Q: What does DFT (r2SCAN) give for V on Ta's site in amorphous Ir45Ta55 (mean over sites) (remark: this method missed its lab check; a learned potential made the glass; only 2 sites gave a value; sites were chosen for an easy hop of the host's atom)?
A: The excess activation energy of vacancy-mediated hopping over Ta's own (hop barrier difference less vacancy binding) is 0.68 eV.

Q: What does PBEsol on r2SCAN geometries give for substitutional ruthenium on an tantalum site in a-Ta50N32O18 (unweighted average over sites) (remark: not checked against measurements; a learned potential made the glass; the electronic state varies in some hops; some hops differ from the host atom's; sites were chosen for an easy hop of the host's atom)?
A: The excess activation energy of vacancy-mediated hopping over Ta's own (hop barrier difference less vacancy binding) is 0.87 eV.

Task: estimate the DFT (r2SCAN) result for substitutional indium on an tantalum site in a-TaC (unweighted average over sites) (remark: not checked against measurements; a learned potential made the glass; some hops differ from the host atom's; only 1 site gave a value; sites were chosen for an easy hop of the host's atom).
Answer: excess activation energy of vacancy-mediated hopping over Ta's own (hop barrier difference less vacancy binding) -0.51 eV